| Formula | Symmetry | Case | Theory | Result |
|---|---|---|---|---|
| C2 In1 Se1 Zr4 | P6̄m2 | - | r2SCAN | unit-cell edge length a 3.422 Å; unit cell dimension c 13.78 Å |
| Al1 Au1 Pd2 | P4/mmm | - | r2SCAN | unit-cell edge length a 2.933 Å; unit cell dimension c 7.029 Å |
| In5Cl3I2 | C2/m | - | HSE06 | unit-cell edge length a 16.58 Å; lattice constant b 4.755 Å; unit cell dimension c 11.83 Å; mass density 4.105 g cm⁻³; mean nearest-neighbor separation 3.142 Å; β (conventional cell) 125.8 deg |
| O6 Rh1 Sr3 Y1 | R3̄c | - | HSE06 | unit-cell edge length a 9.764 Å; unit cell dimension c 11.30 Å |
| wurtzite-stannite Ag₂HgSnS₄ | - | bismuth at the tin position, 1 in 4 | r2SCAN | unit-cell edge length a 8.120 Å; lattice constant b 7.233 Å; unit cell dimension c 6.827 Å; mean dopant-site bond length (CN = 4) 2.616 Å; relative variation of the volume per atom 1.286 % |
| In1 Ir2 Sc1 | P4/mmm | gold at the iridium position, 1 in 16 | r2SCAN | unit-cell edge length a 4.320 Å; unit cell dimension c 3.572 Å; mean dopant-site bond length (CN = 12) 2.919 Å; relative variation of the volume per atom 0.973 % |
| Hf2 In3 Ti4 | C2/m | - | r2SCAN | unit-cell edge length a 14.93 Å; lattice constant b 3.211 Å; unit cell dimension c 7.902 Å |
| MnPd4Al5 | P4/mmm | - | r2SCAN | unit-cell edge length a 3.014 Å; unit cell dimension c 15.65 Å; mass density 7.192 g cm⁻³; mean nearest-neighbor separation 2.639 Å; separation of the closest pair of atoms 2.630 Å |